Q: What does r²SCAN give for orthorhombic perovskite ZnGeO3?
A: The ρ is 6.67 g/cm3, the decomposition energy ΔEd (compound minus competing phases) is 100 meV atom⁻¹ and the E_coh is 4.45 eV atom⁻¹.

Task: estimate the r²SCAN result for orthorhombic TaW5B2H (Amm2).
Answer: ρ 17.01 g/cm3, decomposition energy ΔEd (compound minus competing phases) 125 meV atom⁻¹, E_coh 7.11 eV atom⁻¹ and DOS at EF 0.39 per eV per atom

Task: estimate the r²SCAN result for Hf2TaWNi4 (P4/mmm).
Answer: ρ 13.56 g/cm3, decomposition energy ΔEd (compound minus competing phases) 204 meV atom⁻¹, E_coh 6.10 eV atom⁻¹ and DOS at EF 0.69 per eV per atom

Q: What does r2SCAN+rVV10 give for monoclinic Si4O7(OH)2 (C2/c)?
A: The ρ is 2.42 g/cm3, the decomposition energy ΔEd (compound minus competing phases) is 36 meV atom⁻¹ and the E_coh is 5.93 eV atom⁻¹.

Task: estimate the PBE result for orthorhombic AcAsTe (Pnma).
Answer: ρ 7.55 g/cm3, decomposition energy ΔEd (compound minus competing phases) -31 meV atom⁻¹ and E_coh 4.29 eV atom⁻¹

Task: estimate the r²SCAN result for tetragonal WCoBe2 (P4mm).
Answer: ρ 10.41 g/cm3, decomposition energy ΔEd (compound minus competing phases) 202 meV atom⁻¹, E_coh 5.11 eV atom⁻¹ and DOS at EF 0.27 per eV per atom

Q: What does r²SCAN give for SrMnAs2 (Imm2)?
A: The ρ is 5.19 g/cm3, the decomposition energy ΔEd (compound minus competing phases) is -11 meV atom⁻¹, the E_coh is 3.63 eV atom⁻¹ and the DOS at EF is 0.04 per eV per atom.

Q: What does r2SCAN+U give for tetragonal VMoO5 (P4/n)?
A: The ρ is 4.10 g/cm3 and the decomposition energy ΔEd (compound minus competing phases) is -27 meV atom⁻¹.

Task: estimate the r²SCAN result for tetragonal ScNiGa5 (P4/mmm).
Answer: ρ 6.73 g/cm3, decomposition energy ΔEd (compound minus competing phases) -7 meV atom⁻¹, E_coh 3.73 eV atom⁻¹ and DOS at EF 0.34 per eV per atom

Q: What does r²SCAN give for cubic ReAsBr (F-43m)?
A: The ρ is 8.91 g/cm3, the decomposition energy ΔEd (compound minus competing phases) is 104 meV atom⁻¹ and the E_coh is 4.08 eV atom⁻¹.

Task: estimate the PBE result for tetragonal DyPt2ZnSi (P4/nmm).
Answer: ρ 11.98 g/cm3 and DOS at EF 0.63 per eV per atom

Q: What does r2SCAN+rVV10 give for PbSnO2 (Pc)?
A: The ρ is 7.72 g/cm3, the decomposition energy ΔEd (compound minus competing phases) is 114 meV atom⁻¹ and the E_coh is 4.42 eV atom⁻¹.

Q: What does r²SCAN give for hexagonal Ba2NiIrO6 (P63mc)?
A: The ρ is 7.61 g/cm3, the decomposition energy ΔEd (compound minus competing phases) is -28 meV atom⁻¹ and the E_coh is 5.22 eV atom⁻¹.

Q: What does r²SCAN give for hexagonal UNi (P63/mmc)?
A: The ρ is 14.02 g/cm3, the decomposition energy ΔEd (compound minus competing phases) is 270 meV atom⁻¹, the E_coh is 5.08 eV atom⁻¹ and the DOS at EF is 1.44 per eV per atom.

Task: estimate the r²SCAN result for spinel MnCr2S4 (Fd-3m).
Answer: ρ 3.70 g/cm3, decomposition energy ΔEd (compound minus competing phases) -27 meV atom⁻¹ and E_coh 4.25 eV atom⁻¹

Task: estimate the r²SCAN result for rhombohedral TlMnTe2 (R3m).
Answer: ρ 7.30 g/cm3, decomposition energy ΔEd (compound minus competing phases) 9 meV atom⁻¹, E_coh 2.90 eV atom⁻¹ and DOS at EF 0.35 per eV per atom